| Formula | Case | Method | Remark | CBM depth below vacuum [eV] |
|---|---|---|---|---|
| MoSSe | two-dimensional structure, +3% in-plane biaxial strain | rSCAN | doubtful | 4.4 |
| gallium(II) telluride | two-dimensional structure, +1% in-plane biaxial strain | DFT-LDA | - | 3.7 |
| ordered In₀.₅Ga₀.₅Se | two-dimensional structure, +2% in-plane biaxial strain | GGA-PBEsol | doubtful | 4.6 |
| SnSb₂Te₄ | two-dimensional structure, +3% in-plane biaxial strain | GGA-PBE | - | 4.7 |